DFT results

Crystal & Symmetry & Method & Result \\
\hline
Pd8Au7In3 (010) & Cmmm, orthorhombic & r2SCAN+rVV10 & surface energy σ 1.60 J/m² \\
BaSc2Se4 & Pnma, orthorhombic & DFT (r2SCAN) & bulk modulus B_0 61 GPa \\
MoFe3Pt4 & P4/mmm, tetragonal & DFT (r2SCAN) & magnetic moment 1.04 μB/atom \\
Na2GeS3 & P2_1/c, monoclinic & r2SCAN+rVV10 & formation enthalpy -1.00 eV atom⁻¹ \\